DFT results

* wurtzite ZnO (P63mc), Pd on Zn's site, charge +1, spin 3/2, about C3v symmetry, nucleus: Pd with 4 O at 2.03 to 2.06 Å, part of the defect and with the most spin: r2SCAN on HSE06 geometries (remark: transition-metal guests' couplings missed their lab check; the orbital term is left out, and may be large) axial ¹⁰⁵Pd hyperfine coupling b (A∥ = a + 2b) 1.49 MHz